With r²SCAN, we obtain for Ca1 Ge3 Pd1 in P2/m an intensity reflection coefficient at 450 nm of 51 %, an intensity reflection coefficient at 550 nm of 49 %, an intensity reflection coefficient at 633 nm of 49 % and an intensity reflection coefficient at 650 nm of 50 %.
Calculations on MgNi2Ga in Fm-3m with r²SCAN yield a mean Bader effective charge Q_B of Mg of 1.59 e, a mean Bader effective charge Q_B of Ni of -0.76 e and a mean Bader effective charge Q_B of Ga of -0.07 e.